DFT results

optB88-vdW predicts that the orthorhombic ZrTaC2(010) surface [Pmmn, no. 59] (6.8 Å film) has a density of states within about 0.2 eV of the Fermi level of 0.283 states/eV per atom.